With r2SCAN+rVV10, we obtain for Zn2TeS (I-42d) a crystallographic density Dx of 5.15 g/cm^3, a formation energy with respect to competing phases of 37 meV/atom and an E_coh of 2.94 eV per atom.

Calculations on Cu2Ag (I4/mmm) with DFT-r2SCAN yield a crystallographic density Dx of 9.70 g/cm^3, a formation energy with respect to competing phases of 52 meV/atom, an E_coh of 3.50 eV per atom and a total DOS at the Fermi energy of 0.30 per eV per atom.

With DFT-r2SCAN, we obtain for Sm5Ga2Bi (I4/mcm) a crystallographic density Dx of 8.00 g/cm^3, a formation energy with respect to competing phases of 4 meV/atom and a total DOS at the Fermi energy of 0.84 per eV per atom.

Calculations on NiAu2GeO4 (P2/m) with r2SCAN+U yield a crystallographic density Dx of 10.26 g/cm^3.